Calculated properties

When H_i point defect near the interface of a-Al₂O₃ on a-Si₃N₄ (site in a-Si₃N₄ at 3.8 Å from interface no. 2, bound to 1 N in the +1 state and to 1 Si in the -1 state) is calculated with HSE06 hybrid DFT (remark: one site in one model; a metastable level; its rebonding leaves an atom further out short of a bond; the H stays a proton, with its electrons on the stack's own atoms; this method missed its lab check; includes rebonding), the ΔQ (+1/0) is 5.0 amu^½ Å.
We ran harmonic transition-state theory on r2SCAN+rVV10//rev-vdW-DF2 on H transfer to the surface (SiH₄* → SiH₃* + H*) on the Si-terminated (112) slab of tetragonal WSi₂ with a preadsorbed Cl layer of 8.0 atoms nm⁻² (cell cross-section 1.24 nm^2) (remark: the same calculation in rev-vdW-DF2 missed its lab check on clean surfaces' barriers; the surface itself rearranges; the layer rearranges into a lower form than its reference; the layer has a lower arrangement that the search missed; counts from the reactant's rearranged layer; may include a further rebuilding of the surface) and found that its log10 of the forward rate constant in s⁻¹ at 200 °C is -5.8, its log10 of the forward rate constant in s⁻¹ at 300 °C is -2.9 and its log10 of the forward rate constant in s⁻¹ at 400 °C is -0.8.
When 2H-MoSe2 (P63/mmc) with C on 2.08% of the Se sites (6.7×10²⁰ cm⁻³) (bulk layered crystal, periodic array of neutral dopants, at the undoped r2SCAN+rVV10 lattice, no spin-orbit coupling) is calculated with TASK on r2SCAN+rVV10 geometries (remark: not checked against measurements), the doping-induced energy shift of the bottom level of the split CB edge manifold is -0.527 eV, the fraction of conduction-band-edge spectral weight in the lowest of the split levels is 9 %, the dopant-induced shift of the second-lowest CBM sublevel is 0.050 eV and the spectral weight of the second-lowest level formed by splitting of the conduction band edge E_c is 76 %.
We ran r2SCAN+rVV10 on a Mo atom (in F6Mo; bonded to 6 F, and to O of the surface) of reacted MoF6 (split into F5MoO (with O from the slab, on Ga) and F (on Ga)) on OH-covered β-Ga₂O₃(010) (terminal hydroxyl density 5.8 nm⁻², bridging hydroxyl density 5.8 nm⁻²) (coverage = 0.73/nm2) (remark: other products may be lower) and found that its distance from Mo to its nearest bonded F neighbour is 1.85 Å, its largest bonded Mo–F distance is 2.40 Å, its molybdenum–oxygen bond distance to the surface is 1.70 Å and its vertical position with respect to the top non-H surface atom prior to adsorption is 1.9 Å.
We ran r2SCAN meta-GGA on an Al vacancy near the interface of Si₃N₄ on polar Al₀.₂₅Ga₀.₇₅N surfaces (3.9 Å into the Al0.25Ga0.75N from interface 2, the N face, (000-1), of Al0.25Ga0.75N against Si3N4, at a site bonded to 4 N, Fermi level at the VBM of Al0.25Ga0.75N, against fcc Al) (remark: one site in one model; a nearby site is lower; a lower state of another sort isn't counted; not checked against measurements) and found that its defect formation energy in charge state -2 is 11.86 eV.
When one impact of a neutral 35 eV Ar atom on bare Cu(111) plus 9.1 Cl/nm² (incident along the normal, aimed at a point 0.1 Å from the middle of the widest gap between the top atoms, on a line that passes 0.09 Å from Cu 0.5 Å below the top and 1.39 Å from Cu 2.5 Å below the top, slab at 0 K, depth below the host's uppermost atom (above it counts as negative)) is calculated with r2SCAN molecular dynamics (remark: one trajectory, not a mean), the kinetic energy (KE) of the substrate atoms at a simulation time of 157.1 fs is 10.13 eV and the kinetic energy (KE) of the substrate atoms at a simulation time of 518.8 fs is 5.44 eV.
We ran HSE06 hybrid DFT on S_N at a two-Si-backed N dangling-bond site near the interface of Si₃N₄ with the polar faces of GaN (depth 2.5 Å in a-Si₃N₄ from interface 2 with the N face (000-1) of GaN) (remark: one site in one model; this method missed its lab check) and found that its 29Si isotropic hyperfine interaction at the main spin-bearing atom, charge state -1 is -1054.9 MHz.
When gaseous GeH(NH2) (name: amidohydridogermanium) is calculated with G0W0@ωB97X-D3(BJ)//ωB97X-D3(BJ) (remark: not checked against measurements), the ionisation energy of occupied level 6, counted from the highest, degenerate levels grouped is 26.7 eV.
We ran HSE06 hybrid DFT on H_i point defect near the interface of a-HfO₂ on a-In₂O₃ (site in a-In₂O₃ at 3.2 Å from interface no. 1, bound to 1 O in the +1 state and to 1 In in the -1 state) (remark: one site in one model; one charge is only metastable; includes a wider rearrangement of the stack; this method missed its lab check) and found that its +1/0 trap level above the valence band edge of amorphous In₂O₃ is 6.60 eV, its separation between the amorphous In₂O₃ conduction-band edge and the +1/0 trap level, E_C − E_t is -4.56 eV, its +1/0 trap level above the valence band edge of amorphous HfO₂ is 6.85 eV and its separation between the amorphous HfO₂ conduction-band edge and the +1/0 trap level, E_C − E_t is -1.29 eV.
We ran r2SCAN meta-GGA on a Zn atom (bonded to 3 O; to 5 O without the defect; 1.85 Å from the defect) at an O vacancy holding one H (charge -1; as H on metal; the missing O was bonded to 1 In and 3 Zn; nearest metals In at 1.7 Å, Zn at 1.9 Å, Zn at 2.0 Å, Zn at 2.2 Å and Zn at 3.1 Å) in a-In-Zn-O (cation ratio In:Zn = 1:3) (remark: not checked against measurements; a learned potential made the glass; it may ionize in a larger cell; metals trap two of the electrons, and in HSE06 such forms are almost never as stable as charge +1; without the cell's charged background, about 0.2 eV higher per unit of positive charge; with the core hole its sign may differ) and found that its initial-state Zn 1s core-level binding energy shift relative to the Zn average in the defect-free film is 0.55 eV and its Zn 1s binding energy shift without final-state effects, relative to the same atom in the absence of the defect is 0.55 eV.
We ran dielectric-dependent r2SCAN hybrid on r2SCAN geometries on vanadium on the silicon sublattice at the Si-core 30° Shockley partial dislocation in CSi (space group F-43m, cubic) (Burgers vector 1/6⟨112⟩, line along ⟨110⟩, glide plane (111), core structure: glide set, with its core atoms paired along the line, one defect per 12.3 Å of line) (remark: the same calculation in r2SCAN missed its lab check in Si) and found that its binding energy to the dislocation (positive = attractive) for a mid-gap Fermi level, charge state 0 at the core and +1 in the bulk is 0.69 eV.
When the decomposition of surface-bound IrCl₃ to surface-bound IrCl₂ and Cl on Ir(111) with 7.8 coadsorbed Si atoms per nm² (cell cross-section 1.03 nm^2) is calculated with RPBE//rev-vdW-DF2 (remark: the surface itself rearranges; the clean surface's value is doubtful), the E_TS(covered) − E_TS(clean), both relative to the gas phase is -1.16 eV.